DFT results

formula; symmetry; system; functional; remark; result
Ba2RuFeO6; I4/mmm; -; PBEsol+DMFT; -; "largest paramagnetic-state d-shell local moment at long times 4.627 Bohr magnetons; largest instantaneous d-shell moment m_inst 4.664 Bohr magnetons"
ZrMoNi2Si4; P4mm; -; PBEsol+DMFT; -; "largest paramagnetic-state d-shell local moment at long times 0.104 Bohr magnetons; largest instantaneous d-shell moment m_inst 1.712 Bohr magnetons; quasi-particle mass in units of the bare band mass 1.173"
orthorhombic Ti5C2N3; Immm, No. 71; +3% (001) biaxial strain; PBEsol+DMFT; -; "largest paramagnetic-state d-shell local moment at long times 0.123 Bohr magnetons; largest instantaneous d-shell moment m_inst 1.469 Bohr magnetons; quasi-particle mass in units of the bare band mass 1.157"
Ti2ZrSe4Te2; P-3m1; -; PBEsol+DMFT; -; "largest paramagnetic-state d-shell local moment at long times 0.085 Bohr magnetons; largest instantaneous d-shell moment m_inst 1.504 Bohr magnetons; quasi-particle mass in units of the bare band mass 1.127"
hexagonal MnP2; P6/mmm, No. 191; -; PBEsol+DMFT; not the ground state; "largest paramagnetic-state d-shell local moment at long times 3.038 Bohr magnetons; largest instantaneous d-shell moment m_inst 3.309 Bohr magnetons"
orthorhombic TaV2; Cmmm, No. 65; [100] axis strained uniaxially by +1.6%; PBEsol+DMFT; -; "largest paramagnetic-state d-shell local moment at long times 0.435 Bohr magnetons; largest instantaneous d-shell moment m_inst 1.928 Bohr magnetons; quasi-particle mass in units of the bare band mass 1.312"
rhombohedral BaNbP2; R-3m, No. 166; -; PBEsol+DMFT; -; "largest paramagnetic-state d-shell local moment at long times 0.225 Bohr magnetons; largest instantaneous d-shell moment m_inst 1.728 Bohr magnetons; quasi-particle mass in units of the bare band mass 1.141"
Ni5GaP; P4/mmm; -1% biaxial strain in the (100) plane; PBEsol+DMFT; -; "largest paramagnetic-state d-shell local moment at long times 0.035 Bohr magnetons; largest instantaneous d-shell moment m_inst 0.991 Bohr magnetons; quasi-particle mass in units of the bare band mass 1.321"
Ni2PtAl3; P3m1; +1% biaxial strain in the (10-10) plane; PBEsol+DMFT; -; "largest paramagnetic-state d-shell local moment at long times 0.106 Bohr magnetons; largest instantaneous d-shell moment m_inst 0.985 Bohr magnetons; quasi-particle mass in units of the bare band mass 1.225"
tetragonal MgCu2WN4; I-42m, No. 121; [100] axis strained uniaxially by +1.5%; PBEsol+DMFT; -; "largest paramagnetic-state d-shell local moment at long times 0.025 Bohr magnetons; largest instantaneous d-shell moment m_inst 0.489 Bohr magnetons; quasi-particle mass in units of the bare band mass 1.014"
tetragonal Ti5Co3; P4/mmm, No. 123; external pressure of 9 GPa; PBEsol+DMFT; -; "largest paramagnetic-state d-shell local moment at long times 0.302 Bohr magnetons; largest instantaneous d-shell moment m_inst 1.649 Bohr magnetons; quasi-particle mass in units of the bare band mass 1.398"
gamma′-Co4N; -; +0.75% (001) biaxial strain; PBEsol+DMFT; -; "largest paramagnetic-state d-shell local moment at long times 1.737 Bohr magnetons; largest instantaneous d-shell moment m_inst 1.921 Bohr magnetons"
InMoIr2; P4/mmm; -; PBEsol+DMFT; -; "largest paramagnetic-state d-shell local moment at long times 0.086 Bohr magnetons; largest instantaneous d-shell moment m_inst 1.762 Bohr magnetons; quasi-particle mass in units of the bare band mass 1.054"
monoclinic CuTi2Te4; C2/m, No. 12; -; PBEsol+DMFT; -; "largest paramagnetic-state d-shell local moment at long times 0.302 Bohr magnetons; largest instantaneous d-shell moment m_inst 1.616 Bohr magnetons; quasi-particle mass in units of the bare band mass 1.270"
monoclinic Ba4Mo2SO7; C2/m, No. 12; -; PBEsol+DMFT; -; "largest paramagnetic-state d-shell local moment at long times 0.920 Bohr magnetons; largest instantaneous d-shell moment m_inst 1.902 Bohr magnetons; quasi-particle mass in units of the bare band mass 2.083"
rhombohedral Co2NiSi2; R3m, No. 160; -; PBEsol+DMFT; -; "largest paramagnetic-state d-shell local moment at long times 0.126 Bohr magnetons; largest instantaneous d-shell moment m_inst 1.355 Bohr magnetons; quasi-particle mass in units of the bare band mass 1.353"
SiPd2; I4/mmm; -; PBEsol+DMFT; -; "largest paramagnetic-state d-shell local moment at long times 0.018 Bohr magnetons; largest instantaneous d-shell moment m_inst 0.717 Bohr magnetons; quasi-particle mass in units of the bare band mass 1.020"
Fe2PdPtTe8; C2/m; -; PBEsol+DMFT; -; "largest paramagnetic-state d-shell local moment at long times 0.847 Bohr magnetons; largest instantaneous d-shell moment m_inst 1.801 Bohr magnetons; quasi-particle mass in units of the bare band mass 1.658"
tetragonal CuF2; I4/mmm, No. 139; -; PBEsol+DMFT; not the ground state; "largest paramagnetic-state d-shell local moment at long times 0.975 Bohr magnetons; largest instantaneous d-shell moment m_inst 0.988 Bohr magnetons"
monoclinic SrV2MoO8; C2/m, No. 12; -2.25% (010) biaxial strain; PBEsol+DMFT; -; "largest paramagnetic-state d-shell local moment at long times 1.417 Bohr magnetons; largest instantaneous d-shell moment m_inst 1.972 Bohr magnetons"
tetragonal TaCo6Cu; P4/mmm, No. 123; [001] axis strained uniaxially by +2%; PBEsol+DMFT; -; "largest paramagnetic-state d-shell local moment at long times 0.900 Bohr magnetons; largest instantaneous d-shell moment m_inst 1.627 Bohr magnetons; quasi-particle mass in units of the bare band mass 2.070"
orthorhombic HfCoGe; Pnma, No. 62; -1.2% (001) biaxial strain; PBEsol+DMFT; -; "largest paramagnetic-state d-shell local moment at long times 0.198 Bohr magnetons; largest instantaneous d-shell moment m_inst 1.420 Bohr magnetons; quasi-particle mass in units of the bare band mass 1.272"
orthorhombic Fe4Mn3Ni; Pmmm, No. 47; -; PBEsol+DMFT; -; "largest paramagnetic-state d-shell local moment at long times 1.968 Bohr magnetons; largest instantaneous d-shell moment m_inst 2.697 Bohr magnetons"
corundum-type V2O3; R-3c; -1% biaxial strain in the (11-20) plane; PBEsol+DMFT; -; "largest paramagnetic-state d-shell local moment at long times 1.644 Bohr magnetons; largest instantaneous d-shell moment m_inst 2.065 Bohr magnetons; quasi-particle mass in units of the bare band mass 4.924"